Within DFT-PBE, ordered Zr0.25Ti0.75O2 (space group Cm, no. 8) (+1.5% [001]/[010] shear strain) (remark: doubtful: the cells may differ in a second way, such as a distortion that only some of them made, so their differences needn't come from the stated change) is found to have a mean nearest-neighbor separation of 1.931 Å, a shortest Zr–neighbor distance in the first coordination shell of 2.018 Å and a maximum first-shell Zr–neighbour separation r_max of 2.193 Å. WC-type NbN (uniaxially strained by +0.5% along [0001]) was studied in DFT-r2SCAN, where its DOS within ~0.2 eV of E_F equals 0.081 states/eV per atom, its E_strain equals 0.627 meV atom⁻¹ and its σ_uniaxial (tensile > 0) equals 3.765 GPa. Within PBE+U, La2MnPtO6 (space group P21/c) is found to have a theoretical gap between occupied and unoccupied bands at the sampled k-points (may overestimate the band gap, reported as 0 below 0.1 eV) of 1.73 eV. AlW3C2 (space group P6_3/mmc, no. 194) was studied in r2SCAN+rVV10, where its DOS within ~0.4 eV of E_F equals 0.623 states/eV per atom.